DFT results

Compound	Space group	System	Theory	Remark	Result
dissociation of [Bi(C$_{5}$H$_{7}$O$_{2}$)(H$_{2}$O)$_{6}$]²⁺ into [Bi(C$_{5}$H$_{7}$O$_{2}$)(OH)(H$_{2}$O)$_{2}$]⁺, H⁺ and 3 H$_{2}$O in water	-	ligand, in any protonation state: acetylacetonate	r2SCAN-D4/SMD//B3LYP-D4 with no outer waters and a literature proton hydration energy	the same calculation in ωB97M-V/SMD missed its lab check; the method's mean absolute error on like measurements is 4.0 log units	pKa at 25 °C -0.5
2H-molybdenum(IV) sulfide	P6$_{3}$/mmc	W–N defect pair (W$_{Mo}$–N$_{S}$), 2H polytype, at the measured lattice, charge -1, Cs symmetry, local vibrational mode: the highest of 4	RPBE	-	harmonic wavenumber 581 cm-1
amorphous mixed oxide of indium, gallium and zinc in the atomic proportions 1:3:6	-	Zn atom (bonded to 4 O; 3.64 Å from the defect) at interstitial H (charge -1; as H on metal; nearest metals Zn at 1.7 Å, Ga at 1.9 Å, Zn at 2.1 Å, Ga at 2.4 Å and Zn at 2.9 Å)	LAK on r2SCAN geometries	such values missed their lab check; a learned potential made the glass; usually not the lowest form at this charge	quadrupole coupling C_Q of ⁶⁷Zn 29.5 MHz
OH-functionalized amorphous InGaZnO$_{4}$ (6.9 groups/nm²)	-	reaction O-H* + SiMe3(NHSiMe3) → O-SiMe3* + SiMe3(NH2) (first ligand exchange), 1.16 nm² cell	rev-vdW-DF2//r2SCAN+rVV10	not checked against measurements; one patch of a glass that a learned potential made	adsorption energy before reaction (negative if bound) -1.21 eV; reaction energy (from the separated reactants to the separated products) -0.68 eV; reaction energy (from the separated reactants to the separated products, at the best site found) -0.77 eV; reaction energy (from the separated reactants to the adsorbed products, before desorption) -1.71 eV; desorption energy of the gaseous product 1.04 eV